Within PET-MAD-S 1.6 (machine-learned potential), a tantalum-on-titanium substitution (Ta$_{\mathrm{Ti}}$) (next to 4 Cu and 4 Ru) in orthorhombic CuRu$_{3}$Ti$_{4}$ [Pmmm] (1 of 16 replaced) is found to have a substitution energy of 0.8 eV.
Within BEEF-vdW, a lead-on-indium substitution (Pb$_{\mathrm{In}}$) (site 2 of 3) in hexagonal AuBiIn$_{4}$Ni$_{6}$ [P$\bar{6}$m2] (1 of 12 replaced) is found to have a substitution energy of 0.4 eV.
Pb substituting for In in InSn3 [I4/mmm] (1 in 8) was studied in r²SCAN+rVV10+SOC (remark: doubtful), where its substitution energy equals 0.0 eV.
Within DFT-PBEsol, a gallium-on-zinc substitution (Ga$_{\mathrm{Zn}}$) in tetragonal AsBa$_{2}$F$_{2}$SbZn$_{2}$ [P4mm] (1 of 8 replaced) (remark: doubtful) is found to have a substitution energy of 0.2 eV.
Within DFT-PBEsol, a gallium-on-boron substitution (Ga$_{\mathrm{B}}$) (site 3 of 3) in tetragonal gadolinium tetraboride [P4/mbm] (1 of 32 replaced) is found to have a substitution energy of 2.9 eV.
I substituting for Te in Pb2SeTe [Pmmn] (1 in 8) was studied in DFT-r2SCAN, where its substitution energy equals 0.1 eV.
Bi substituting for Ge in orthorhombic GeS [Pnma] (1 in 16) was studied in optB86b-vdW (remark: doubtful: it includes the strain energy of another functional's geometry), where its substitution energy equals 0.6 eV.
Within MACE-MPA-0 (machine-learned potential), Co substituting for Pt in PtAl5 [I4/mcm] (1 in 4) is found to have a substitution energy of 0.8 eV.
A nitrogen-on-silicon substitution (N$_{\mathrm{Si}}$) in SrSi2-type barium disilicide (1 of 32 replaced) was studied in DFT-PBEsol, where its substitution energy equals 1.3 eV.
Y substituting for Sc in ScInTe3 [Cc] (1 in 6) was studied in PET-OMat-S (machine-learned potential) (remark: doubtful: it includes the strain energy of another functional's geometry), where its substitution energy equals -0.5 eV.
Within MS-B86bl, As substituting for Te (site 3 of 3) in Mo4S2Se3Te3 [P1] (1 in 6) (remark: doubtful: it includes the strain energy of another functional's geometry) is found to have a substitution energy of 0.9 eV.
Within DFT-HSE06, a bismuth-on-tantalum substitution (Bi$_{\mathrm{Ta}}$) in CuAl2-type NiTa$_{2}$ (1 of 16 replaced) is found to have a substitution energy of 1.3 eV.